compound, symmetry, system, theory, remark, result
WV3O8, Pmm2, "N_O center (site 5 of 6), doped with 12.5% nitrogen", HSEsol, -, total spin magnetic moment of the cell 3.999 Bohr magnetons; maximum local spin moment 1.536 Bohr magnetons
MgZnF4(100), P-42_1m, 9.5 Å slab, PBE, -, electron affinity (EA) 4.38 eV
Hg3SeTe2, I-4m2, "As_Se center, 1 of 5 replaced", PBE+D3(BJ), doubtful, total spin magnetic moment of the cell 0.407 Bohr magnetons; maximum local spin moment 0.096 Bohr magnetons
SRO (SrRuO3), Imma, "Ca_Sr center, 1 of 6 replaced", PBEsol, -, mean density of states in a window of roughly ±0.4 eV centred on EF 0.540 states/eV per atom; spin polarisation near the Fermi level -21.17 %; total spin magnetic moment of the cell 10.48 Bohr magnetons; maximum local spin moment 0.941 Bohr magnetons
TaVC2, R-3m, "Mo substituting for Ta, 1 in 7", PBE, doubtful: it includes the strain energy of another functional's geometry, substitution energy 1.28 eV
TiGePTe2, R3m, "2D form, 3L", r²SCAN+D3(BJ)-ATM, doubtful, vacuum work function 5.24 eV
RhIrO4, Cmmm, -, PBE, -, min. optical phonon freq. at Γ (imag. as negative) 158.0 cm-1
niobium phosphide (NbP), P-6m2, "(11-20) surface plane, 9.9 Å slab", MS2, -, mean density of states in a window of roughly ±0.2 eV centred on EF 0.527 states/eV per atom